Computed values

thermal ALD of CoSi on Co/Si-terminated CoSi(100) from CoCp2, then SiH2Cl2, doses: 10 Pa for 2 s then 100 Pa for 10 s, with 5 s purges | a mean-field microkinetic model on rev-vdW-DF2 (worse than guessing on published processes) (remark: this model missed its lab check; growth from the precursor alone may be false; the model has no sink for the precursor's carbon, so any that stays limits growth; some by-products' volatility is assumed; self-limited growth, off the film's composition, with solid C favoured) | net Co growth per cycle (400 °C): 0.47 atoms/nm² | net Si growth per cycle (400 °C): 0.93 atoms/nm²
thermal ALD cycle Co2(CO)8 → purge → SiH4 → purge → H2 → purge for CoSi2 on the Co/Si-terminated (110) surface of CoSi2, doses: 10 Pa for 2 s then 100 Pa for 10 s then 100 Pa for 10 s, with 5 s purges | a mean-field microkinetic model on optB88-vdW//rev-vdW-DF2 (worse than guessing on published processes) (remark: this model missed its lab check; growth from the precursor alone may be false; the model has no sink for the precursor's carbon, so any that stays limits growth; self-limited growth, with solid SiC favoured; the amount may depend on the film's assumed reach) | net Co growth per cycle (100 °C): 28 atoms/nm² | net Si growth per cycle (100 °C): 57 atoms/nm²